DFT results

Formula & Symmetry & System & Functional & Remark & Result & observed \\
\hline
Rh & Fm$\bar{3}$m, #225 & (331) face, unreconstructed, vicinal to (111) & RPBE on rescaled PBEsol geometries & not checked against measurements & WF 4.6 eV & Rh (fcc, Fm-3m): work function = 4.8 eV (photoelectric) \\
the aqueous conversion of [Ce(SO4)2(H2O)6]⁻ (tricapped trigonal prismatic, doublet, ligand bound by 3 sulfuryl O) to [Ce(SO4)2(H2O)5]⁻ (capped square antiprismatic, doublet, ligand bound by 4 sulfuryl O) & - & balanced by liquid water; ligand, in any protonation state: sulfate & ωB97M-V/SMD//B3LYP-D4 with no outer waters & not checked against measurements & ΔG° at 25 °C -6.5 kJ/mol & - \\
gas-phase ion-pair process e⁻ + Ru(OH)$_2$ → Ru(OH)⁺ + OH⁻ + e⁻ & - & - & CCSD(T)//ωB97X-D3(BJ) & not checked against measurements & minimum energy thermochemically required for the reaction at 0 K 9.96 eV & - \\
interstitial O in amorphous In-Ga-Zn oxide (In:Ga:Zn = 3:1:1) & - & at a site where it rests at charge 0 as a peroxide ion, with O bonded to In at 2.16 Å, In at 2.19 Å, and O bonded to In at 2.16 Å, In at 2.19 Å, Zn at 2.48 Å, Fermi level at the conduction band minimum, against ½O2 & HISS & a learned potential made the glass; not checked against measurements, and a related check on crystals missed; a single hole may be bound too weakly; one site in one model & E$_{form}$, charge state -1 -0.18 eV & - \\
CaNi2Si & P63/mmc & - & r2SCAN & not checked against measurements & product of bulk resistivity and electron mean free path for current along a, with constant mean free path 7.33 ×10⁻¹⁶ Ω m²; resistivity–mean free path product for transport along c, constant-λ approximation 35.9 ×10⁻¹⁶ Ω m²; orientation-averaged ρ₀λ figure of merit in the constant-mean-free-path approximation 9.98 ×10⁻¹⁶ Ω m² & - \\
Ca-Mg-Pd compound Ca$_2$MgPd$_2$ & Immm, #71 & (011) top surface, current along [100], single crystal with fully diffuse surfaces & r²SCAN + a Boltzmann size-effect model & not checked against measurements; its bulk resistivity comes from a calculation that missed its lab check & 295 K resistivity of a square nanowire, 5 nm × 5 nm cross-section 23.9 μΩ·cm; 295 K resistivity of a square nanowire, 10 nm × 10 nm cross-section 15.1 μΩ·cm; 295 K resistivity of a square nanowire, 20 nm × 20 nm cross-section 10.5 μΩ·cm & - \\
amorphous 2:2:1 indium-gallium-zinc oxide & - & 12 non-hydroxyl O atoms (those within 4 Å of the defect) at interstitial H (charge +1; as a hydroxyl; nearest metals In at 2.3 Å, In at 2.6 Å, In at 2.7 Å, In at 2.7 Å and Ga at 3.0 Å) & r2SCAN & not checked against measurements; a learned potential made the glass; includes a lasting rearrangement of the glass; without the cell's charged background, about 0.2 eV higher per unit of positive charge & mean O 1s ΔBE (initial state, same atoms, defective minus defect-free) 0.02 eV & - \\
gaseous S2F10 & - & name: disulfur decafluoride & ωB97X-D3(BJ) & - & lowest Hirshfeld partial charge on any F atom -0.10 e; maximum Hirshfeld atomic charge q$_{max}$(F) -0.09 e; q$_{Hirshfeld}$ per S atom 0.49 e & - \\